At the HSE06 level, W3Ni2 (C2/m) shows an E_form of 0.15 eV atom⁻¹.
At the RPA@r2SCAN level, MgIn2TiO6 (R3) shows an E_form of -2.48 eV atom⁻¹.
According to HSE06, ZrTi3O2S2 (P3m1) has an E_form of -1.85 eV atom⁻¹.
According to r2SCAN, CoCu2In2 (P3m1) (remark: doubtful) has an E_form of 0.11 eV atom⁻¹.
According to r2SCAN, CaSe2 (C2/c) has an E_form of -1.45 eV atom⁻¹.
At the LDA level, Ti2RhPtGa2 (P-6m2) shows an E_form of -0.83 eV atom⁻¹.
At the BLYP level, TaTiSi2C4 (P3m1) shows an E_form of -0.20 eV atom⁻¹.
At the PBEsol+D3(BJ) level, Hg2Ge2P3Bi (C2) shows an E_form of 0.12 eV atom⁻¹.
At the MS-B86bl level, Zr2TiSe6 (C2/m) (remark: doubtful: it includes the strain energy of another functional's geometry) shows an E_form of -1.24 eV atom⁻¹.
At the r2SCAN level, KSbO2 (C2/c) shows an E_form of -1.71 eV atom⁻¹.
At the optB86b-vdW level, BaSrCu2S2F2 (P4mm) (remark: doubtful: it includes the strain energy of another functional's geometry) shows an E_form of -2.23 eV atom⁻¹.
According to N12, HfZr2MoN4 (P3m1) has an E_form of -1.19 eV atom⁻¹.
At the SevenNet-l3i5 (machine-learned potential) level, ZrNiCuSi2 (I-4m2) shows an E_form of -0.67 eV atom⁻¹.
At the HSE06 level, Mg3BeSe2Te2 (R3m) shows an E_form of -1.04 eV atom⁻¹.
At the PBEsol level, Y4N2Br3Cl3 (Cm) shows an E_form of -2.13 eV atom⁻¹.
At the r2SCAN level, WRu3N4 (P3m1) shows an E_form of 0.24 eV atom⁻¹.